First-principles data

We ran GGA-PBE on Ga3As2Sb [P3m1] (+2% biaxial strain in the (0001) plane, other dimensions held) and found that its ΔE vs. the undeformed cell is 7.616 meV per atom and its mean in-plane stress (negative in compression) is 2.407 GPa.
We ran optB88-vdW on carbon (C) [No. 69] (-1% uniaxial strain along [100]) and found that its ΔE vs. the undeformed cell is 2.831 meV per atom and its axial stress under uniaxial loading (tensile positive) is -10.28 GPa.